Calculated properties

Sn2STe [Pmc21], (010) surface, 13.8 Å film by vdW-DF3-opt1 → ionization potential 4.91 eV